DFT results

| compound | space group | method | ΔEf [eV atom⁻¹] |
|---|---|---|---|
| ZnCdSi2P3As | P1 | r²SCAN+rVV10 | -0.29 |
| orthorhombic NbHf3C4 | #47 | DFT (r2SCAN) | -1.04 |